Task: estimate the LC-ωPBE-D3(BJ)/SMD//B3LYP-D4 with no outer waters result for [Mn(H2O)6]²⁺ + SO4²⁻ = [Mn(SO4)(H2O)5] + H2O (aqueous) (ligand, in any protonation state: sulfate) (remark: the same calculation in ωB97M-V/SMD missed its lab check; the method's mean absolute error on like measurements is 8.8 log units).
Answer: log10 of the complex formation constant at 25 °C 9.9

Q: What does PBE0-D3(BJ)/SMD//B3LYP-D4 with no outer waters give for [Ru(NH2OH)(H2O)5]²⁺ + NH2OH ⇌ [Ru(NH2OH)2(H2O)4]²⁺ + H2O in water (ligand, in any protonation state: hydroxylamine) (remark: the same calculation in ωB97M-V/SMD missed its lab check; the method's mean absolute error on like measurements is 8.8 log units)?
A: The log10 of the complex formation constant at 25 °C is 9.9.